According to r2SCAN, a (111)-oriented GaZn2Nb surface (space group P4/mmm) has a work function of 4.60 eV.